Calculated properties

A Sr-for-In substitution in InGaZnO<sub>4</sub> (space group R3m, No. 160) (1 out of 4) was studied in PET-OMat-S (machine-learned potential), where its energy of substitution equals -0.70 eV.
A (001) film of Ag4Cu (about 11 Å thick ({103} on the underlying tetragonal axes), with Pd for the outermost Ag) was studied in HISS, where its workfunction equals 4.67 eV.
a (110)-oriented TaPt surface (space group P4/mmm, No. 123) (film 17.8 angstroms in thickness) was studied in PBEsol, where its workfunction equals 4.58 eV.
Within PBEsol, Au substituting for Si in Ni3Si (space group Pm-3m) (11.1% Au) is found to have a unit-cell edge length a of 3.484 Å, an average of the 12 shortest interatomic distances from the doping site of 2.546 Å and a ΔV<sub>atom</sub>/V<sub>atom</sub> of 1.996 %.
Within r2SCAN, a neutral Ba-site vacancy in Ba<sub>2</sub>IrO<sub>4</sub> (space group P4/mmm, No. 123) (28 atoms per supercell, pure elements as reference) (remark: not the ground state; doubtful) is found to have a formation energy E<sub>f</sub> of 6.56 eV.
Within LDA, Ge (space group R-3m) is found to have a theoretical bandgap of 0.00 eV.
Experiment gives NiSi (Pnma) a work function of 4.82 eV. Within r2SCAN+rVV10, the (001) surface of B20 NiSi (space group P213) (11.2 Å film) is found to have a workfunction of 4.84 eV.
Ca<sub>4</sub>Cu<sub>2</sub>SO<sub>5</sub> (space group C2/m, No. 12) was studied in HSE06 (remark: doubtful: it includes the strain energy of another functional's geometry), where its E<sub>form</sub> equals -2.01 eV per atom.
Within LDA, ordered LaAl<sub>0.75</sub>Ga<sub>0.25</sub> (space group C2/m, No. 12) (remark: doubtful: it includes the strain energy of another functional's geometry) is found to have a ΔH<sub>mix</sub> relative to LaAl (Cmcm) and LaGa (Cmcm) of 9.784 meV per atom.
A nanosheet of BeTlSbCl<sub>6</sub> (space group P3, No. 143) (2L) was studied in r2SCAN (remark: doubtful), where its VBM depth below vacuum equals 4.56 eV.
A Mn-for-Mg substitution in ilmenite-type MgGeO<sub>3</sub> (1 out of 8) was studied in PBEsol, where its energy of substitution equals 3.30 eV.
Within PBEsol, the (110) surface of V2In (space group I4/mmm) (11.2 Å film) is found to have a near-Fermi-level density of states (DOS, window half-width ≈ 0.2 eV) of 1.035 states/eV per atom.